First-principles data

Within LAK, MoMn (space group R-3m, #166) (remark: not the ground state; doubtful: it includes the strain energy of another functional's geometry) is found to have a ΔE relative to Cmmm of 269.4 meV per atom.
Within rSCAN, TiMo (space group R-3m, #166) (remark: doubtful: it includes the strain energy of another functional's geometry) is found to have a ΔE relative to Cmmm of 276.0 meV per atom.
AsTaO4 (space group Cmmm) (started as P-1) was studied in MACE-MPA-0+D3(BJ) (machine-learned potential), where its ΔE relative to Cmmm equals 0.00 meV per atom.
Within LAK, CdIn (space group P-6m2) (remark: doubtful: it includes the strain energy of another functional's geometry) is found to have a ΔE relative to Cmmm of 15.74 meV per atom.
CoFe (space group R-3m) was studied in r²SCAN (remark: doubtful: it includes the strain energy of another functional's geometry), where its ΔE relative to Cmmm equals 140.4 meV per atom.
Within PBEsol, hafnium monosilicide (space group P6₃/mmc, #194) (optimized from the NiAs prototype) (remark: doubtful: it includes the strain energy of another functional's geometry) is found to have a ΔE relative to Cmmm of 32.57 meV per atom.
Within r²SCAN, MnFe₃ (space group P4/mmm, #123) (remark: doubtful: it includes the strain energy of another functional's geometry) is found to have a ΔE relative to Cmmm of 1.01 meV per atom.
Within PW91, VW (space group R-3m, #166) (remark: doubtful: it includes the strain energy of another functional's geometry) is found to have a ΔE relative to Cmmm of 355.9 meV per atom.
Within PBEsol, divanadium pentasulfide (space group I4/mmm, #139) (remark: doubtful: it includes the strain energy of another functional's geometry) is found to have a ΔE relative to Cmmm of 95.18 meV per atom.
Within rigid-ion Morse (force field), ordered Mg₀.₇₅Zn₀.₂₅O (space group R-3m, #166) is found to have a ΔE relative to Cmmm of -0.45 meV per atom.
B2 W₀.₅Mo₀.₅ was studied in PBE (remark: doubtful), where its ΔE relative to Cmmm equals -12.74 meV per atom.
IrPt (space group Pm-3m, #221) was studied in MACE-MPA-0 (machine-learned potential), where its ΔE relative to Cmmm equals 176.1 meV per atom.